Computed values

formula & system & theory & remark & adsorption energy for molecular (undissociated) adsorption, negative if favourable [eV] \\
\hline
amorphous SiO2 with 4.1 OH per nm² & MoO2Cl2 adsorbed on a full inhibitor layer of acetic acid (bound by AcOH + OH* → C2H3O2* + H2O; 3.4 per nm²), less one molecule per cell,, 1.45 nm² cell & HSE06-D3(BJ)//r2SCAN+rVV10 & not checked against measurements; one patch of a glass that a learned potential made; the slab has a lower form & -0.86 \\
amorphous Si$_3$N$_4$, surface groups: 4.3 NH$_2$/nm² + 4.3 NH/nm² & tetrakis(dimethylamido)hafnium adsorbed on a full inhibitor layer of acetylacetone (enol) (bound by Hacac + NH2* → C5H7O2* + NH3; 3.4 per nm²), cell footprint 1.16 nm² & rev-vdW-DF2//r2SCAN+rVV10 & not checked against measurements; one patch of a glass that a learned potential made; the slab has a lower form & -0.85 \\